r2SCAN meta-GGA run on RbICl [P-1] finished: computed widest gap in the density of states around E_F = 2.296 eV, computed HOMO-LUMO energy gap ΔE_HL = 2.296 eV